Compound, Space group, Case, Functional, Remark, Result
monoclinic CoCu2Al8, #12, "(001) surface, 5.0 Å thick film", PBEsol, -, N(E) within ~0.2 eV of EF 0.399 states/eV per atom
Ti3Fe2Ga, P4/mmm, "(110) surface, 6.2 Å film", PBEsol, -, N(E) within ~0.2 eV of EF 0.886 states/eV per atom
CrB-type LaGa, -, -, r²SCAN, -, N(E) within ~0.2 eV of EF 0.765 states/eV per atom; avg. Fermi velocity vF 2.264 10⁵ m/s
hexagonal Cu3Sn, #194, "(11-20) surface, 13.7 Å thick film", r²SCAN, -, N(E) within ~0.2 eV of EF 0.321 states/eV per atom
orthorhombic CrIrCo2, #63, -, r²SCAN, doubtful, N(E) within ~0.2 eV of EF 0.594 states/eV per atom; spin polarization around the Fermi energy -48.94 %; largest local spin magnetic moment μ_spin 2.801 Bohr magnetons
hexagonal Ca3MnGa3Ge2, #189, "(10-10) surface, 18.1 Å thick film", HSE06, -, N(E) within ~0.2 eV of EF 0.276 states/eV per atom; spin polarization around the Fermi energy -26.09 %; largest local spin magnetic moment μ_spin 4.360 Bohr magnetons
tetragonal ScZrRuGa, #99, "(110) surface, 11.5 Å thick film", r2SCAN+SOC, -, N(E) within ~0.2 eV of EF 0.618 states/eV per atom
BaMgAu, -, "(101) film, about 12 Å thick (on the ordered crystal's own axes), with Ge for the outermost Au", BEEF-vdW, -, N(E) within ~0.2 eV of EF 0.701 states/eV per atom
MnAl6Si2, P-62m, "(10-10) surface, 5.9 Å film", r²SCAN, -, N(E) within ~0.2 eV of EF 0.334 states/eV per atom; largest local spin magnetic moment μ_spin 1.751 Bohr magnetons
CrIr4, -, "(110)-oriented slab, ~8 Å slab cut parallel to {210} of the cubic parent structure, with Co occupying the outermost Ir sites", PBEsol+SOC, -, N(E) within ~0.2 eV of EF 1.392 states/eV per atom; largest local spin magnetic moment μ_spin 1.568 Bohr magnetons; max. abs. orbital moment on a single atom 0.112 Bohr magnetons
trigonal Sc3RuPt2, #164, -, r²SCAN, -, N(E) within ~0.2 eV of EF 0.571 states/eV per atom
BaSr3Cu2, C2/m, "(110) surface, 8.3 Å film", vdW-DF2, -, N(E) within ~0.2 eV of EF 0.895 states/eV per atom
orthorhombic Y2Ni3, #64, -, vdW-DF-cx, -, N(E) within ~0.2 eV of EF 0.736 states/eV per atom
rhombohedral Hf4C3, #166, "(11-20) surface, 8.2 Å thick film", MS-B86bl, -, N(E) within ~0.2 eV of EF 0.457 states/eV per atom
Ru2Co3, C2/m, -, PBEsol, -, N(E) within ~0.2 eV of EF 1.405 states/eV per atom; spin polarization around the Fermi energy 0.81 %; largest local spin magnetic moment μ_spin 0.660 Bohr magnetons
cubic V2CrMn, #225, -, HSE06, -, N(E) within ~0.2 eV of EF 0.594 states/eV per atom; avg. Fermi velocity vF 5.217 10⁵ m/s